Computed values

[r2SCAN+U] indium neptunium chloride (In5Np2Cl12) (space group C2/m, monoclinic): calculated E_gap = 0.46 eV
[HSE06] TlOBr (space group Pmmn, orthorhombic): calculated E_gap = 1.58 eV
[HSE06] C14H13BN6ORuS (space group P-1, triclinic): calculated E_gap = 3.63 eV
[GW (G0W0@r2SCAN)] Sr3Ga3Ge2TaO14 (space group P321, trigonal): calculated E_gap = 6.17 eV
[HSE06] promethium rhenium oxide (Pm6ReO12) (space group R-3, rhombohedral) (remark: 4f levels left out): calculated E_gap = 1.64 eV
[r2SCAN+U+rVV10] potassium manganese vanadium bromide (K2MnVBr6) (space group P21/c, monoclinic): calculated E_gap = 2.48 eV
[r2SCAN] intermetallic Rh2TaAl (space group I4/mmm, tetragonal): calculated E_gap = 0.00 eV
[HSE06] Ba2CuMgMo2F14 (space group C2/c, monoclinic): calculated E_gap = 2.38 eV
[HSE06] intermetallic VCr3Al2 (space group P4mm, tetragonal): calculated E_gap = 0.00 eV
[r2SCAN] rubidium rhenium oxide (Rb2ReO4) (space group C2/m, monoclinic): calculated E_gap = 1.14 eV
[HSE06] C11H11BrO2S (space group P-1): calculated E_gap = 4.75 eV
[r2SCAN] thorium diarsenide (space group Pnma, orthorhombic): calculated E_gap = 0.00 eV
[HSE06] RhSbTe (space group P21/c, monoclinic): calculated E_gap = 0.00 eV
[HSE06] rubidium manganese chromium selenide (Rb2MnCr2Se6) (space group C2/m, monoclinic): calculated E_gap = 0.56 eV
[r2SCAN] Na2Cr2SiSe6 (space group C2/m, monoclinic): calculated E_gap = 1.50 eV
[HSE06] silver chromium oxide (AgCr3O8) (space group C2/m, monoclinic): calculated E_gap = 2.39 eV
[HSE06] Cs2TaSeBr5 (space group I4mm): calculated E_gap = 2.56 eV
[HSE06] RbBrCl (space group I4/mmm, tetragonal): calculated E_gap = 3.32 eV
[HSE06] LiSi2BO6 (space group P21): calculated E_gap = 7.61 eV
[HSE06] scandium hafnium nitride (ScHfN2) (space group P63/mmc, hexagonal): calculated E_gap = 0.00 eV
[HSE06] rubidium protactinium plutonium sulfide (Rb2PaPu2S6) (space group C2/m, monoclinic): calculated E_gap = 2.05 eV
[HSE06] magnesium vanadium selenide (MgV2Se4) (space group C2/m, monoclinic): calculated E_gap = 1.38 eV
[HSE06] Cs2KU2Si4O14 (space group P2/m, monoclinic): calculated E_gap = 2.76 eV
[HSE06] Cr2S2ICl (space group Pmm2): calculated E_gap = 1.40 eV
[r2SCAN] Cr2RhB2 (space group Immm): calculated E_gap = 0.00 eV
[HSE06] Na2CdIrCl8 (space group P2/m): calculated E_gap = 1.26 eV
[HSE06] Pd2OCl2 (space group I41/amd): calculated E_gap = 2.49 eV
[HSE06] copper chromium oxide (CuCr2O6) (space group P-1, triclinic): calculated E_gap = 2.18 eV
[r2SCAN+U] ZnFe2AsO4 (space group C2/c, monoclinic): calculated E_gap = 0.00 eV
[HSE06] praseodymium neodymium nitride (PrNdN2) (space group R-3m, rhombohedral) (remark: 4f levels left out): calculated E_gap = 0.56 eV
[HSE06] GdTeCl (space group P4/nmm): calculated E_gap = 1.13 eV
[r2SCAN] intermetallic PdAgAu (space group I4mm, tetragonal): calculated E_gap = 0.00 eV